First-principles data

cubic Ac2AlMoO6 (No. 225) | DFT-r2SCAN | mass density: 8.89 g cm⁻³ | cohesive energy of the solid: 6.49 eV atom⁻¹
tetragonal Cs9Cr2P4H5 (No. 139) | r²SCAN+rVV10 | volume per atom: 32.9 Å³ per atom